## trigonal ZnO (zinc(II) oxide) (space group P3m1), neutral H interstitial defect (H_i), 30-atom cell, O-rich
r2SCAN meta-GGA results
formation energy: 1.58 eV

## tetragonal TiS2 (titanium(IV) sulfide) (space group I41/amd), In on the Ti site (InTi), 1 in 8
r2SCAN meta-GGA results
substitution energy E_sub: 3.73 eV

## SnGeSi10 (space group P3m1), Mg substituting for Sn, 1 in 4
DFT (PBEsol) results
computed HOMO-LUMO energy gap ΔEHL: 0.000 eV

## hexagonal C2 Hf4 Se1 Sn1 (space group P-6m2), Br on the Se site (BrSe), 1 in 4
r2SCAN meta-GGA results
density of states N(E) averaged over approximately EF ± 0.4 eV: 0.286 states/eV per atom

## tetragonal Au6 Cu1 (space group I4/mmm)
DFT (PBEsol) results
remark: doubtful: the cells may differ in a second way, such as a distortion that only some of them made, so their differences needn't come from the stated change
bulk modulus: 175 GPa

## (001) alpha-copper(II) orthovanadate surface (space group P-1), 12.1 Å film
r2SCAN meta-GGA results
net magnetization: 0.23 μ_B/atom

## Ta2WMoC4 (space group P3m1), (11-20) surface, 4.4 Å film
HSE06 hybrid DFT results
density of states N(E) averaged over approximately EF ± 0.2 eV: 0.288 states/eV per atom

## Sr2In2Al (space group C2/m), neutral Al interstitial, 30-atom cell
HSE06 hybrid DFT results
density of states N(E) averaged over approximately EF ± 0.4 eV: 0.374 states/eV per atom

## Sr2AlGeAs (space group P-1), Sn substituting for Ge, 1 in 6
SOGGA11 results
remark: doubtful: it includes the strain energy of another functional's geometry
substitution energy E_sub: -0.15 eV

## YScCS (space group R3m), N substituting for C, 1 in 13
DFT (PBEsol) results
substitution energy E_sub: -3.04 eV

## Hf1 S1 Te1, 2D form
r2SCAN meta-GGA results
electron band mass: 0.70 m_0

## Mg3Ir2RhGa3 (space group P-62m)
DFT-LDA results
remark: doubtful: it includes the strain energy of another functional's geometry
formation energy: -0.47 eV atom⁻¹